Formula	Case	Method	Remark	Result
substitutionally Sn-doped MgZnO₂ (Pmc21, 6.25% of Mg sites, 1.3×10²¹ cm⁻³)	chemically ordered alloy, periodic neutral impurities, r2SCAN lattice of the undoped host, spin-orbit coupling neglected	HSE06 on r2SCAN geometries	not checked against measurements	theoretical lowest in-gap impurity band centre, E − E_VBM 0.11 eV; theoretical E_IB,bottom − E_V for the lowest impurity band in the gap 0.05 eV; theoretical E_IB,top − E_VBM for the lowest in-gap impurity band 0.14 eV; filling fraction of the lowest-lying in-gap impurity band 100 %; localization on Sn of the lowest impurity band in the gap 0.0 %; percentage of the lowest in-gap impurity band on the neighbors of Sn 22 %
4H-SiC (P63mc) with a substitutional Pb concentration of 3.0×10²¹/cm³ (6.25% of C lattice sites)	charge-neutral periodic doping, hexagonal site bonded to 4 silicon atoms, cell fixed to the undoped r2SCAN lattice, dopant site symmetry 3m, no spin-orbit interaction	r²SCAN	not checked against measurements; the structure may be peculiar to so small a cell; another form is close in energy, and other methods may prefer it; the doped cell is a semimetal	theoretical lowest in-gap impurity band centre, E − E_VBM 1.25 eV; theoretical E_IB,bottom − E_V for the lowest impurity band in the gap 0.87 eV; theoretical E_IB,top − E_VBM for the lowest in-gap impurity band 1.62 eV; filling fraction of the lowest-lying in-gap impurity band 100 %; localization on Pb of the lowest impurity band in the gap 32 %; percentage of the lowest in-gap impurity band on the neighbors of Pb 22 %
3C-SiC (F-43m) containing 3.0×10²¹ cm⁻³ of substitutional Ti_C (6.25% of the C sublattice)	neutral dopants in a periodic supercell, lattice constants fixed at the undoped r2SCAN values, 3m site symmetry, without SOC	r²SCAN	not checked against measurements; the valence band edge is ill-defined	theoretical lowest in-gap impurity band centre, E − E_VBM 1.06 eV; theoretical E_IB,bottom − E_V for the lowest impurity band in the gap 0.80 eV; theoretical E_IB,top − E_VBM for the lowest in-gap impurity band 1.38 eV; filling fraction of the lowest-lying in-gap impurity band 100 %; localization on Ti of the lowest impurity band in the gap 45 %; percentage of the lowest in-gap impurity band on the neighbors of Ti 23 %